DFT results

| Crystal | Space group | Theory | Remark | Result |
|---|---|---|---|---|
| KRb2YI6 | R-3, #148 | rMS-RPBEl | - | ΔH_f -1.56 eV/atom |
| AgCuCdSiSe4 | I-4 | PET-OMat-S (machine-learned potential) | without LO-TO splitting | highest optical phonon frequency at Γ 383 1/cm |